First-principles data

| Formula | Space group | System | Theory | Remark | Relative energy (above r2SCAN's most stable site, which has B next to 6 Ta, host N displaced off the lattice sites; without zero-point energy) [eV] |
|---|---|---|---|---|---|
| tantalum heminitride (Ta2N) | No. 162 | B interstitial (B(i)), another low site, B takes a site of N and pushes that atom out, B next to 6 Ta and 1 N, host N displaced off the lattice sites, 0.13 Å from the nearest ideal N site | DFT-r2SCAN | not checked against measurements; the lowest interstitial has a host atom off its site, which may take a high barrier to reach | 0.07 |